First-principles data

Calculations on a neutral manganese-on-magnesium antisite defect in a sheet of Cl6 Mg2 Mn1 (periodic cell with 27 atoms) with GGA-PBEsol yield a net spin magnetic moment per cell of 20 Bohr magnetons and a largest atomic spin magnetic moment of 4.449 Bohr magnetons.

With MS-PBEl, we obtain for aluminum substituting for nickel in F4 Ni1 Rb2 (I4/mmm, tetragonal) (1 in every 4 substituted) a net spin magnetic moment per cell of 1.051 Bohr magnetons and a largest atomic spin magnetic moment of 1.690 Bohr magnetons.

With rev-vdW-DF2+U+SOC, we obtain for nitrogen substituting for oxygen (10-fold site) in alpha-SrUO4 (1 in every 16 substituted) a net spin magnetic moment per cell of 0.932 Bohr magnetons, a largest atomic spin magnetic moment of 0.463 Bohr magnetons and a largest single-atom μ_orb (magnitude) of 0.028 Bohr magnetons.

Calculations on a neutral vacant arsenic site (site 4 of 8) in Al3 As4 Ga1 (P3m1, trigonal) (periodic cell with 64 atoms) with B3PW91 (remark: doubtful) yield a net spin magnetic moment per cell of 0.500 Bohr magnetons and a largest atomic spin magnetic moment of 0.046 Bohr magnetons.

Calculations on bismuth substituting for lead in F6 Ni1 Pb1 (R-3, rhombohedral) (1 in every 4 substituted) with BEEF-vdW (remark: doubtful: the moment doesn't fit the electron count, so bands are partly filled on this k-mesh) yield a net spin magnetic moment per cell of 8.328 Bohr magnetons and a largest atomic spin magnetic moment of 1.694 Bohr magnetons.

Calculations on tellurium substituting for mercury in wurtzite-stannite Cu2HgSiSe4 (1 in every 4 substituted) with r²SCAN yield a net spin magnetic moment per cell of 2 Bohr magnetons and a largest atomic spin magnetic moment of 0.446 Bohr magnetons.

Calculations on Si substituting for N in La5NO2S4 (P-1) (1 in 4) with r2SCAN+D3(BJ)-ATM yield a net spin magnetic moment per cell of 1 Bohr magnetons and a largest atomic spin magnetic moment of 0.388 Bohr magnetons.

With MGGAC, we obtain for In substituting for Zr in Na2ZrTeO6 (R-3) (1 in 4) a net spin magnetic moment per cell of 0.993 Bohr magnetons and a largest atomic spin magnetic moment of 0.072 Bohr magnetons.

Calculations on copper substituting for germanium (4-fold site) in titanite-type CaGe2O5 (C2/c, monoclinic) (1 in every 8 substituted) with r²SCAN yield a net spin magnetic moment per cell of 3 Bohr magnetons and a largest atomic spin magnetic moment of 1.010 Bohr magnetons.

Calculations on ruthenium substituting for zirconium in monoclinic ZrO2 (P2_1/c, monoclinic) (25% Ru doping) with BLYP yield a net spin magnetic moment per cell of 2 Bohr magnetons and a largest atomic spin magnetic moment of 1.379 Bohr magnetons.

Calculations on hafnium substituting for yttrium in In1 Se2 Y1 (R-3m, rhombohedral) (1 in every 7 substituted) with GGA-PBEsol (remark: doubtful) yield a net spin magnetic moment per cell of 0.316 Bohr magnetons and a largest atomic spin magnetic moment of 0.058 Bohr magnetons.

Calculations on a neutral vacant cadmium site in Ba1 Cd1 S2 (Pnma, orthorhombic) (periodic cell with 32 atoms) with HSE (remark: doubtful) yield a net spin magnetic moment per cell of 0.498 Bohr magnetons and a largest atomic spin magnetic moment of 0.054 Bohr magnetons.

With HISS, we obtain for a neutral vacant hafnium site (site 1 of 2) in a sheet of Hf3 Pt1 S8 (periodic cell with 36 atoms) (remark: doubtful) a net spin magnetic moment per cell of 4 Bohr magnetons.

With GGA-PBEsol, we obtain for a neutral calcium interstitial in Ca2 Pt1 Sr1 (Pnma, orthorhombic) (periodic cell with 32 atoms) (remark: doubtful) a net spin magnetic moment per cell of 0.436 Bohr magnetons and a largest atomic spin magnetic moment of 0.014 Bohr magnetons.

With OFR2, we obtain for lithium substituting for zinc in N4 Ta2 Zn1 (I4_1/amd, tetragonal) (1 in every 4 substituted) (remark: doubtful) a net spin magnetic moment per cell of 0.323 Bohr magnetons and a largest atomic spin magnetic moment of 0.024 Bohr magnetons.

With r2SCAN+rVV10, we obtain for a neutral Rb vacancy (site 2 of 3) in Rb3KCu2P2 (Pm) (32-atom cell) (remark: doubtful) a net spin magnetic moment per cell of 0.979 Bohr magnetons.

With GGA-PBEsol, we obtain for a neutral O vacancy (site 2 of 3) in CaCoS2O8 (C2/m) (36-atom cell) a net spin magnetic moment per cell of 9 Bohr magnetons and a largest atomic spin magnetic moment of 2.538 Bohr magnetons.

Calculations on copper substituting for magnesium in Ag1 Cl3 Mg1 (P-31m, trigonal) (1 in every 6 substituted) with GGA-PBEsol yield a net spin magnetic moment per cell of 0.998 Bohr magnetons and a largest atomic spin magnetic moment of 0.476 Bohr magnetons.

With r2SCAN+rVV10, we obtain for Ga substituting for Pb in RbPb2Br5 (Fmmm) (1 in 8) a net spin magnetic moment per cell of 1 Bohr magnetons and a largest atomic spin magnetic moment of 0.331 Bohr magnetons.

With MS1, we obtain for a neutral vacant cadmium site in Cd1 Fe2 O4 (I4_1/amd, tetragonal) (periodic cell with 28 atoms) (remark: doubtful) a net spin magnetic moment per cell of 0.159 Bohr magnetons and a largest atomic spin magnetic moment of 3.974 Bohr magnetons.

With HSE, we obtain for sulfur substituting for nitrogen in Ba3 Fe1 N3 (P6_3/m, hexagonal) (1 in every 12 substituted) a net spin magnetic moment per cell of 0.988 Bohr magnetons.

With SOGGA11, we obtain for indium substituting for germanium in Ge1 Mn1 O5 Y1 (P-1, triclinic) (1 in every 4 substituted) a net spin magnetic moment per cell of 1 Bohr magnetons and a largest atomic spin magnetic moment of 3.518 Bohr magnetons.

With OFR2, we obtain for titanium substituting for copper in B1 C4 Cu1 N4 (P-43m, cubic) (1 in every 4 substituted) a net spin magnetic moment per cell of 3 Bohr magnetons and a largest atomic spin magnetic moment of 1.448 Bohr magnetons.

Calculations on indium substituting for lead in Ba1 C2 F2 O6 Pb2 (R-3m, rhombohedral) (1 in every 8 substituted) with r2SCAN+rVV10 yield a net spin magnetic moment per cell of 1 Bohr magnetons.